DFT results

formula, symmetry, method, remark, Mg4CuSe5–Ca4CuSe5 mixing energy (Immm endmembers as reference) [meV/atom]
Ca2Mg2CuSe5 (calcium magnesium copper selenide), Imm2, PET-MAD-S 1.6 (machine-learned potential), doubtful: the cell and its end members may not have kept one structure, 21.64